Calculated properties

LiF (space group Fm$\bar{3}$m), tensile loading in the [100] direction, uniaxial stress state
functional: DFT (r2SCAN)
remark: past the first instability in r2SCAN
minimum eigenvalue of the acoustic tensor at 10% tensile strain: 21.3 GPa
minimum eigenvalue of the acoustic tensor at 15% tensile strain: 5.5 GPa

sphalerite-structure AlN:(B,Lu) with 16.7 at.% B and 16.7 at.% Lu relative to all cations, σ = 0, single SQS configuration, Al$_{32}$B$_{8}$Lu$_{8}$N$_{48}$
functional: DFT-PBEsol
remark: not checked against measurements
ΔE vs. wurtzite (B4): 56.2 meV per formula unit

hafnon (HfSiO$_{4}$), Cu substituting for Hf
functional: G0W0 from r2SCAN + r2SCAN relaxation energies
remark: less sure for a partly filled d or f shell; an unsure finite-size correction; the host's gap may be too narrow; a doubtful quasiparticle; not converged with the cell's size; not checked against measurements
(2−/3−) CTL above the VBM: 6.70 eV

theta-Al$_{2}$O$_{3}$ (space group C2/m), vacancy on the Al sublattice adjacent to N substituting for O, charge -2, spin 1, on the Al site with 4 O at a mean 1.77 Å and the O site with 3 Al at a mean 1.83 Å, about Cs symmetry, nucleus: Al with 6 O at 1.81 to 2.08 Å, part of the defect, 6.33 Å from the atom with the most spin
functional: r2SCAN on HSE06 geometries
remark: the isotropic part lacks core polarization
isotropic hyperfine parameter a for ²⁷Al: 0.00 MHz
²⁷Al dipolar hyperfine coupling b (A$_{∥}$ = a$_{iso}$ + 2b): 0.07 MHz

β-Ga2O3 (C2/m) with Nb on 1.67% of the Ga sites (6.3×10²⁰ cm⁻³), periodic array of neutral dopants, site beside 6 O, at the undoped r2SCAN lattice, site symmetry m, no spin-orbit coupling
functional: DFT (r2SCAN)
remark: the same calculation in HSE06 missed its lab check; dopant states pin the Fermi level, so the carrier count is an estimate
Burstein–Moss shift of the undoped host at the same electron concentration in the rigid-band approximation: 0.767 eV
rigid-band electron optical effective mass of the undoped host at equal carrier density: 0.376 m_e
ħω_p (unscreened, undoped host in the RBA, equal electron density): 1.40 eV

β-Ga$_{2}$O$_{3}$ (space group C2/m), C substituting for O adjacent to Be substituting for Ga, charge +1, at a 4-fold site of Ga, 4-fold site of Ga and a 3-fold site of O, C1 symmetry, local vibrational mode: the highest of 3, mainly a stretch of O-C
functional: DFT (r2SCAN)
remark: its lab check passed, but had no case like this
wave number within the harmonic approximation: 1430 cm⁻¹
harmonic frequency with ¹³C substituted for ¹²C at the defect C atom: 1397 cm⁻¹
harmonic vibrational frequency with ¹⁸O substituted for ¹⁶O at an O site 1.27 Å from the defect C atom: 1398 cm⁻¹

Ga at the Σ3 (111)[1-10] symmetric tilt grain boundary in bcc Mo, one solute atom per 0.69 nm²
functional: DFT-PBEsol
remark: the same calculation in r2SCAN missed its lab check
E$_{seg}$ at the most favorable segregation site, relative to a substitutional site in bulk Mo (negative if bound): -0.48 eV

H-covered AlN(0001), reaction InCH3(g) + H* → InH(CH3)* (insertion in a surface bond) at a surface Al atom, H on three top atoms in four, 1.00 nm² cell
functional: rev-vdW-DF2//r2SCAN+rVV10
remark: not checked against measurements; other bonds change too
energy of reaction, from isolated reactants to product: -2.31 eV

amorphous In-Ga-Zn oxide (In:Ga:Zn = 3:1:1), Ga atom (neighbours O at 1.89, 1.95, 2.04, 2.05, 2.08 and 2.22 Å; nearest metal Ga at 2.89 Å; 6.03 Å from the defect) at an O vacancy holding one H (charge 0; as H on metal; the missing O was bonded to 2 In and 2 Zn; nearest metals Zn at 1.9 Å, In at 2.3 Å, In at 2.3 Å, Zn at 2.5 Å and Zn at 3.1 Å)
functional: LAK on r2SCAN geometries
remark: not checked against measurements; a learned potential made the glass; it may ionize in a larger cell; the isotropic part lacks core polarization; this form is never the stable one in HSE06
Ga-69 isotropic HFCC: 141 MHz
⁶⁹Ga hyperfine tensor eigenvalue closest to zero: 137 MHz
intermediate-magnitude principal value of the ⁶⁹Ga hyperfine tensor: 138 MHz
largest-magnitude ⁶⁹Ga A-tensor principal component: 148 MHz

the aqueous cleavage of the Si-O bond of Si(OSiH3)3-OH (a cluster model of SiO2) by F⁻ with NH4⁺, 3 further explicit waters, etchant at 1 mol/L, its parts already together, associative path
functional: r2SCAN-D4/SMD//B3LYP-D4
remark: this method missed its lab check
ΔG‡(25 °C, largest rise from reactants or any earlier minimum): 59.2 kJ mol⁻¹
log₁₀(k$_{TST}$/s⁻¹) per bond (25 °C, [preassociated etchant] = 1 M): 2.4

H-passivated Ge(110) slab, one H per top Ge atom, with 1.5 H per square nanometre adsorbed on it, 1.36 nm² surface cell
functional: r2SCAN+rVV10
remark: a rebuilt layer, which a real surface needn't reach; from a provisional projection
ICOHP_avg,before of retained Ge–Ge back bonds for surface Ge that ends up bonded to 1 added H: -5.29 eV
mean ICOHP per intact Ge–Ge back bond in the modified surface, surface Ge carrying 1 added H: -5.32 eV

amorphous In-Zn mixed oxide with a molar In-to-Zn ratio of 1:2, O atom (bonded to 1 In and 2 Zn; 3.49 Å from the defect) at an O vacancy (charge +2; the missing O was bonded to 2 In and 2 Zn; nearest metals Zn at 2.2 Å, Zn at 2.7 Å, In at 2.8 Å, In at 3.0 Å and Zn at 3.1 Å)
functional: DFT (r2SCAN)
remark: such values missed their lab check; a learned potential made the glass
nuclear quadrupole coupling constant C_Q of ¹⁷O: 2.79 MHz
quadrupolar asymmetry parameter η$_{Q}$: 0.43

amorphous In-Ga mixed oxide with a molar In-to-Ga ratio of 1:5, In atom (bonded to 5 O; 3.10 Å from the defect) at interstitial H (charge -1; as H on metal; nearest metals Ga at 1.6 Å, In at 2.3 Å, Ga at 3.0 Å, In at 3.1 Å and Ga at 3.2 Å)
functional: DFT (r2SCAN)
remark: such values missed their lab check, which had only other elements; a learned potential made the glass; usually not the lowest form at this charge
QCC C_Q for In-115: -170 MHz
quadrupolar asymmetry parameter η$_{Q}$: 0.60

a free-standing (001) film of 6 cation layers cut from polar orthorhombic (Pca21) Hf0.5Zr0.5O2, polar axis c, Hf and Zr in alternate planes, 1×2 cell, with 2 × (OH⁻ added on the positive face and H⁺ added on the negative face), doped with 1 Be for Hf and 1 O vacancy per 53 Å² cell, dopants in the outermost cation layer at the polarization's positive face
functional: r2SCAN+rVV10
remark: not checked against measurements; includes a lasting rearrangement of the host
average bond-vector distortion on doping, cation layer 1 counted from the P⁺ face: 0.89 Å
average bond-vector distortion on doping, cation layer 2 counted from the P⁺ face: 0.14 Å
average bond-vector distortion on doping, cation layer 3 counted from the P⁺ face: 0.05 Å
average bond-vector distortion on doping, cation layer 4 counted from the P⁺ face: 0.02 Å
average bond-vector distortion on doping, cation layer 5 counted from the P⁺ face: 0.01 Å
average bond-vector distortion on doping, cation layer 6 counted from the P⁺ face: 0.00 Å

MgZnO$_{2}$ (Pmc21) with 6.25% of the Zn sites occupied by Ce (1.3×10²¹ cm⁻³), ordered alloy supercell, periodic charge-neutral doping, pristine r2SCAN lattice constants, SOC not included
functional: TASK on r2SCAN geometries
remark: not checked against measurements
Fermi energy measured from the bottom of the conduction band for rigid filling of the undoped host bands with as many electrons: 1.021 eV
rigid-band density of states at the Fermi level of the undoped host at the same electron concentration: 2.3e+21 per eV per cm³

an Al vacancy near the interface of Al2O3 on Al0.25Ga0.75N(0001), 3.4 Å into the Al0.25Ga0.75N from interface 1, the Ga face, (0001), of Al0.25Ga0.75N against Al2O3, at a site bonded to 4 N
functional: hybrid DFT (HSE06)
remark: one site in one model; the defect moves or rebonds away from this site; a broken-symmetry spin state; this method missed its lab check; includes rebonding
mass-weighted atomic displacement on charge capture or emission, ΔQ (+3/+1): 12.1 amu^½ Å

reactant complex (RC) for HfI$_{4}$ + CH$_{3}$CH(CH$_{3}$)OH → Hf(CH$_{3}$CH(CH$_{3}$)O)I3 + HI (protolysis, gas phase), S = 0
functional: ωB97X-D3(BJ)
Hf–I distance (bond broken in the reaction): 2.72 Å
MBO(Hf–I) for the bond broken during the reaction: 1.01
H–O distance (bond broken in the reaction): 0.97 Å
MBO(H–O) for the bond broken during the reaction: 0.92
r_Hf–O (bond formed during the reaction): 2.26 Å
MBO of the Hf–O bond that forms in the reaction: 0.37

Si$_{3}$N$_{4}$/Al$_{0.25}$Ga$_{0.75}$N structure with polar interfaces, N atom (bonded to 2 Al at 1.80 to 1.81 Å and 1 Ga at 1.84 Å; 0.0 Å from the defect's centre; 0.9 Å into the Al0.25Ga0.75N from the interface at the N face (000-1) of Al0.25Ga0.75N) at an N dangling bond (backed by two Al and one Ga) (charge -1; 0.9 Å into the Al0.25Ga0.75N from the interface at the N face (000-1) of Al0.25Ga0.75N) in a stack
functional: r2SCAN ΔSCF on HSE06 geometries
remark: atoms' shifts narrowly missed their lab check; one small model of the interface
N 1s core-level shift (CLS) from the mean binding energy inside the Al$_{0.25}$Ga$_{0.75}$N in the absence of the defect: -1.90 eV

amorphous indium gallium zinc oxide with an atomic ratio of In:Ga:Zn = 4:2:3, O atom (of a hydroxyl; neighbours In at 2.17 Å (which has 5 O), In at 2.32 Å (6 O), In at 2.34 Å (6 O); H at 0.974 Å; 0.97 Å from the defect) at interstitial H (charge +1; as a hydroxyl; nearest metals Zn at 2.4 Å, In at 2.4 Å, In at 2.7 Å, In at 2.8 Å and In at 3.0 Å)
functional: r2SCAN with a full core hole
remark: such values missed their lab check; a learned potential made the glass
O K-edge absorption onset shift relative to the same atom without the defect: 1.94 eV
O K-edge absorption centroid shift relative to the same atom without the defect: 1.10 eV

Si(100)(2×1)-Br, one Br atop each dimer atom, etch step (*Si)2SiBr2 → the surface without it + SiBr2(g) (SiBr2 leaving; once the site has reacted with 1 Br2), 1.18 nm² surface cell
functional: r2SCAN+rVV10
remark: includes the strain of a crowded layer; one ligand starts as a bridge to another atom; other bonds change too
ZPE correction to the activation energy: -0.05 eV

α-cristobalite SiO2(101) with 4.9 single silanols per nm², band of the bend of OH bonded to Si (mixed with the Si-O stretch of OH bonded to Si; motion of the slab's own bonds; one mode per cell) at the reacting site before the step B-O-H* + Hf(NMe2)4 → B-O-Hf(NMe2)3* + HNMe2 (earlier: BCl3 binds at O-H and loses Cl as HCl, then H2O replaces the grafted group's Cl with OH, releasing HCl (twice)), 1.6 nm² cell
functional: DFT-PBEsol
remark: such values missed their lab check in r2SCAN+rVV10
wave number (harmonic): 867 cm⁻¹

amorphous indium gallium zinc oxide with an atomic ratio of In:Ga:Zn = 2:3:1, Zn atom (bonded to 4 O at 1.91 to 1.99 Å), sample 4, generated by quenching, no defect introduced
functional: r2SCAN with semicore states
remark: such values missed their lab check; a learned potential made the glass
⁶⁷Zn quadrupole coupling C_Q (eQV_zz/h): 5.3 MHz

Al_Mo substitutional defect at the coincidence-site interface of tetragonal-phase MoSi$_{2}$(110) and N-terminated TiN(111), interfacial solute density of one atom per 0.71 nm², 4:9 surface cells in coincidence at 0.1°, TiN side strained by 0.9% and 0.6%
functional: DFT (r2SCAN)
remark: not checked against measurements; an idealized interface, with no sites tried inside the TiN; the solute relaxes over 1 Å off that site
energy of the solute at its most stable segregation site minus that on a substitutional site in bulk MoSi$_{2}$: -4.31 eV

vacant Si site near the SiO$_{2}$/Si(001) interface (structural model 3), 2.1 Å from interface 1 into the Si, bonded to 4 Si atoms
functional: TASK
remark: one site in one model; shallow levels aren't counted; the defect moves or rebonds away from this site; includes a wider rearrangement of the stack; its rebonding leaves an atom further out short of a bond
most stable defect charge state with the Fermi energy at the top of the silicon valence band: 1 e
equilibrium charge state at E$_{F}$ = E$_{C}$ in Si: -1 e